First-principles data

formula & theory & d(W-N) to the leaving ligand in the reactant [Å] & Wiberg-Mayer bond order to the leaving group (total) & relaxed force constant of the bond that breaks [N/m] & Σq_Bader over the atoms of the leaving ligand, reactant state [e] & electronic bond dissociation energy without fragment relaxation [kJ/mol] \\
\hline
the gas-phase reaction WF6(NMe3) → WF6 + NMe3 & PBE0-D3(BJ) & 2.449 & 0.37 & 71 & 0.24 & 167 \\